Computed values

| compound | symmetry | system | functional | remark | result |
|---|---|---|---|---|---|
| hexagonal Nb2RuAl3 | P63/mmc, hexagonal | - | DFT-HSE06 | - | electronic DOS in a window of about ±0.4 eV centered on the Fermi energy 0.507 states/eV per atom |
| MnGaSi | I4/mmm | - | DFT-PBEsol | - | electronic DOS in a window of about ±0.4 eV centered on the Fermi energy 0.661 states/eV per atom |
| orthorhombic Ba2SrAu3Zn6Ga3 | Fmm2, orthorhombic | - | DFT-HSE06 | - | electronic DOS in a window of about ±0.4 eV centered on the Fermi energy 0.405 states/eV per atom |
| cubic Na | Im-3m, cubic | neutral C_i defect, supercell size: 32 atoms | DFT-r2SCAN | doubtful | electronic DOS in a window of about ±0.4 eV centered on the Fermi energy 0.507 states/eV per atom |
| orthorhombic Ta3NbW2Ru2 | Pmm2, orthorhombic | - | DFT-PBEsol | - | electronic DOS in a window of about ±0.4 eV centered on the Fermi energy 0.565 states/eV per atom |
| orthorhombic Y4PtAl3 | Pmm2, orthorhombic | neutral Al_Pt defect, supercell size: 32 atoms | r2SCAN+SOC | - | electronic DOS in a window of about ±0.4 eV centered on the Fermi energy 0.774 states/eV per atom |
| TaPd | P4/nmm | Au substituting for Pd, 1 in 16 | DFT-r2SCAN | - | electronic DOS in a window of about ±0.4 eV centered on the Fermi energy 0.592 states/eV per atom |
| rhombohedral Mg2In3 | R-3m, rhombohedral | neutral In_Mg defect, supercell size: 35 atoms | DFT-r2SCAN | - | electronic DOS in a window of about ±0.4 eV centered on the Fermi energy 0.345 states/eV per atom |
| cubic Mo3Ru | Pm-3n, cubic | neutral V_Ru defect, supercell size: 32 atoms | DFT-HSE06 | - | electronic DOS in a window of about ±0.4 eV centered on the Fermi energy 0.836 states/eV per atom |
| triclinic Pt4Cu5Al | P-1, triclinic | Cd_Cu defect (next to 2 Al, 6 Cu and 4 Pt), sublattice concentration 1/15 | DFT-HSE06 | - | electronic DOS in a window of about ±0.4 eV centered on the Fermi energy 0.221 states/eV per atom |
| orthorhombic TaCoSi | Pnma, orthorhombic | neutral Co_Ta defect, supercell size: 24 atoms | vdW-DF | - | electronic DOS in a window of about ±0.4 eV centered on the Fermi energy 0.626 states/eV per atom; spin polarization near E_F -1.90 %; net μ_spin per cell 1.588 μ_B; maximum local spin moment 0.956 μ_B |
| trigonal U3Ru2NiAl3 | P31m, trigonal | - | DFT-PBEsol | - | electronic DOS in a window of about ±0.4 eV centered on the Fermi energy 1.779 states/eV per atom; spin polarization near E_F 47.65 %; maximum local spin moment 1.309 μ_B |
| SnAs | I4mm | neutral As-on-Sn antisite, 32-atom cell | optB86b-vdW | - | electronic DOS in a window of about ±0.4 eV centered on the Fermi energy 0.318 states/eV per atom |
| cubic Ta3Nb9Cr4 | Pm-3m, cubic | - | DFT-r2SCAN | - | electronic DOS in a window of about ±0.4 eV centered on the Fermi energy 1.177 states/eV per atom; ΔH_mix relative to Nb3Cr (Fm-3m) and Ta3Cr (Fm-3m) 16.23 meV atom⁻¹ |
| orthorhombic PdTe4 | Pmna, orthorhombic | - | r2SCAN+SOC | - | electronic DOS in a window of about ±0.4 eV centered on the Fermi energy 0.474 states/eV per atom |
| Fe4Si3Ge | Im-3m | - | rMS-RPBEl | doubtful | electronic DOS in a window of about ±0.4 eV centered on the Fermi energy 0.320 states/eV per atom |